Simulation summary

- melt-quenched amorphous InGaZnO4 (quench rate 3 K/ps), Zn atom (bonded to 4 O; 2.58 Å from the defect) at interstitial H (charge +1; as a hydroxyl; nearest metals Zn at 2.6 Å, Ga at 2.6 Å, Zn at 2.7 Å, In at 2.8 Å and In at 3.2 Å): LAK on r2SCAN geometries (remark: such values missed their lab check; a learned potential made the glass; includes a lasting rearrangement of the glass; the sign means little, as η is near 1) zinc-67 quadrupolar coupling C_Q -24.6 MHz
- transition state in the aqueous cleavage of the In-O bond of In(OH)2(H2O)-OIn(OH)2(H2O) (a cluster model of In2O3) by OH⁻, 3 further explicit waters, etchant at 1 mol/L, hydrolysis; at this point: In-O breaks: B3LYP-D4/C-PCM d(In–O) for the bond to the leaving group 3.197 Å, magnitude of the imaginary wavenumber 86 cm-1
- AlMeCl2 adsorbed on bare cubic TaN(100), distorted, associative (non-dissociative) adsorption at 0.65 nm⁻²: r2SCAN+rVV10 (remark: this method missed its lab check; the thin slab distorts; counts from the monomer, though the vapour can be largely dimers; the surface is metastable, as it has a lower form) adsorption energy E_ads (negative = exothermic) -3.20 eV
- monoclinic zirconium dioxide (P2_1/c, no. 14), W_Zr, total magnetic moment 1 μB for q = +1 and 2 μB for q = 0: HSE (remark: the host also self-traps holes; such values missed their lab check) emission linewidth at 0 K for hole capture by the 0 charge state 0.54 eV
- amorphous-phase In2O3, O atom (bonded to 3 In at 2.08 to 2.20 Å), no defects, quench #3: LAK on r2SCAN geometries (remark: such values missed their lab check; a learned potential made the glass) ¹⁷O C_Q 5.26 MHz
- the gas-phase reaction AsH2(NHMe) → AsH + MeNH2: PBE0-D3(BJ) transition-state imaginary wavenumber (magnitude) 1535 cm-1, d(As-H) of the breaking bond in the transition state 1.645 Å, d(As-N) of the breaking bond in the transition state 2.024 Å, r‡(N···H), forming 1.382 Å
- Pca21-phase HfO2 in which Ce fills adjacent cation planes normal to b in turn, on 12.5% of the cation sites, uniform switching with interconversion of polar and spacer layers, Hf28Ce4O64 supercell, no external stress: HSE06 on r2SCAN+rVV10 geometries (remark: another path to the same state is lower) calculated electronic band gap (at the transition state) 4.02 eV
- gas-phase reaction Li(guan) → Li + guan, guan: N,N'-diisopropyl-2-dimethylamidoguanidinato: a collision-limit estimate on ωB97M(2)//PBE0-D3(BJ) (remark: not checked against measurements) log10 of an upper bound on the high-pressure rate constant in s⁻¹ at 200 °C -22.7, log10 of an upper bound on the high-pressure rate constant in s⁻¹ at 300 °C -15.8, log10 of an upper bound on the high-pressure rate constant in s⁻¹ at 400 °C -10.9
- pseudomorphic Al0.25Ga0.75N on GaN(0001), Ga atom (bonded to 4 N at 1.89 to 2.34 Å and 1 H at 1.94 Å; bonded to the added H; 3.4 Å into the Al0.25Ga0.75N from the interface at the Ga face (0001) of GaN) at interstitial H (charge +1; 5.4 Å into the Al0.25Ga0.75N from the interface at the Ga face (0001) of GaN) in a stack: HSE (remark: one small model of the interface; the alloy is an ordered stand-in) ground-state Ga partial charge from intrinsic atomic orbitals 0.85 e
- cyclo[CCHCHCHCHCH]* + O* → cyclo[CCCHCHCHCH]* + OH* on Ru(10-11): optB88-vdW//rev-vdW-DF2 (remark: not checked against measurements) energy change of the surface reaction, each species adsorbed on its own 0.36 eV
- (101)-oriented SiO2 in the alpha-cristobalite phase with 4.9 surface F atoms per nm², etch step (*O)SiF3 + H(g) → *OH + SiF3(g) (H• breaking the last Si-O back bond, from the O side; once the site has reacted with 2 HF), 1.63 nm² slab model: r2SCAN+rVV10 O-H distance at the transition state (a bond that the reaction forms) 1.24 Å, scissile Si–O bond length in the transition structure 1.96 Å, lower bound on the imaginary frequency of the transition state 1017 cm-1
- the gas-phase dissociative electron attachment e⁻ + SnMe3(dmp) → SnMe2(dmp) + CH3⁻, dmp: 3-dimethylaminopropyl: r2SCAN-D4//ωB97X-D3(BJ) (remark: not checked against measurements) 0 K thermochemical limit for the reaction 2.73 eV
- HNMe2 adsorbed on amorphous Si2N2O with 1.7 NH2, 3.4 OH and 3.4 NH per nm², associative (non-dissociative) adsorption at 0.85 nm⁻²: r2SCAN+rVV10 (remark: one small patch, and a learned potential made the glass; the surface is metastable, as it has a lower form) shortest O-H···N hydrogen bond length, from surface H to acceptor N 1.52 Å, largest C-N bond length change upon adsorption 0.010 Å
- decomposition of surface-bound CH2F2 to surface-bound CHF2 and hydrogen adatom on Ir(211): harmonic transition-state theory on RPBE//rev-vdW-DF2 (remark: the reactant is unbound in this method, so this means little) log10 k_f(200 °C) in s⁻¹ 8.0, log10 k_f(300 °C) in s⁻¹ 8.7, log10 k_f(400 °C) in s⁻¹ 9.1
- clean Ag(100) surface after uptake of 6.0 Cl atoms/nm², A = 1.33 nm² per surface cell: r2SCAN+rVV10 mean Bader charge of added Cl bonded to 4 Ag -0.52 e, average Cl-Ag distance for added Cl with 4 bonded Ag neighbors 2.687 Å
- gaseous triisopropylgallium (Ga(iPr)3), C atom (bonded to H, 2 C and Ga; one of 3 alike), single molecule in vacuum: r2SCAN ΔSCF on r2SCAN+rVV10 geometries (remark: its lab check passed, but lacked some of these elements) C 1s core-electron binding energy (CEBE) relative to vacuum after calibration to a single measured line 289.43 eV, C 1s binding energy shift relative to C bonded to 4 H in gas-phase CH4 -1.41 eV, C 1s CLS in the initial-state approximation, relative to C bonded to 4 H in an isolated CH4 molecule 0.22 eV, final-state term of ΔBE(C 1s) vs. gas-phase CH4 (reference C bonded to 4 H) -1.63 eV
- gas-phase reaction [AlCl2(NMe2)]2 → 2 AlCl2(NMe2): ωB97M(2)//PBE0-D3(BJ) (remark: not checked against measurements) heat of dissociation at 298 K 276.0 kJ mol⁻¹
- decomposition of surface-bound CHNH to surface-bound HCN and hydrogen adatom on Rh(111): r2SCAN+rVV10//rev-vdW-DF2 (remark: not checked against measurements; the slab's lower magnetic state isn't used) energy change of the surface reaction, each species adsorbed on its own 0.15 eV
- reactant complex of the gas-phase addition Mo((CH3)3CN)2(N(CH3)2)2 + H2O → Mo((CH3)3CNH)((CH3)3CN)(N(CH3)2)2(OH), singlet spin state: ωB97M-V//ωB97X-D3(BJ) (remark: not checked against measurements) H_rel (298 K, separated reactants as zero) -23.0 kJ mol⁻¹
- amorphous In-Zn oxide (In:Zn = 2:1), O atom (bonded to 2 In and 1 Zn; 2.90 Å from the defect) at an O vacancy (charge 0; the missing O was bonded to 3 In and 1 Zn; nearest metals In at 1.7 Å, Zn at 1.8 Å, In at 2.2 Å, In at 3.0 Å and In at 3.3 Å): LAK on r2SCAN geometries (remark: such values missed their lab check; a learned potential made the glass; it may ionize in a larger cell) ¹⁷O C_Q 4.69 MHz
- solid Rh(C6H10)(C5H5) (C6H10 has SMILES C=C(C)C(=C)C), molecular solid, P21/c, 4 f.u. per primitive cell, assumed isostructural with the cobalt analogue: r2SCAN+rVV10//rev-vdW-DF2 (remark: the same calculation in rev-vdW-DF2 missed its lab check on differences between like compounds) static-lattice sublimation energy 94.9 kJ mol⁻¹, enthalpy of sublimation at 298 K, estimated as the static sublimation energy minus 2RT 89.9 kJ mol⁻¹
- the aqueous cleavage of the Si-Cl bond of Si(SiH3)3-Cl (a cluster model of silicon after a halogen's etch) by F⁻, 3 further explicit waters, etchant at 1 mol/L, associative path: B3LYP-D4/C-PCM (remark: this method missed its lab check; rough, as its top isn't a saddle) free energy difference at 25 °C between the two points that fix the ωB97M-V barrier (upper minus lower) 34.2 kJ mol⁻¹
- OH on unpassivated CoSi2(111), Si-Co-Si trilayer-terminated, associative (non-dissociative) adsorption at 0.91 nm⁻²: r2SCAN+rVV10 adsorption-induced deformation energy of the surface 0.18 eV, adsorbate distortion energy 0.00 eV, interaction energy of the deformed adsorbate and surface -4.10 eV, dispersion component of the adsorption energy from the nonlocal correlation functional -0.11 eV, ΔZPE of adsorption 0.15 eV, highest normal-mode wavenumber of the adsorbate in the harmonic approximation 3723 cm-1
- HCl adsorption on the pristine WC(0001) slab with W termination, associative (non-dissociative) adsorption at 1.14 nm⁻²: r2SCAN+rVV10 (remark: this method missed its lab check; at best metastable, as a reacted form is lower in r2SCAN+rVV10) adsorption energy E_ads (negative = exothermic) -0.41 eV